Calculated properties

Crystal; Space group; Method; Remark; W3S5Te–W3Se5Te mixing energy (Cm endmembers as reference) [meV/atom]
W3SeS4Te; No. 8; vdW-DF3-opt2; doubtful: it includes the strain energy of another functional's geometry; -2.786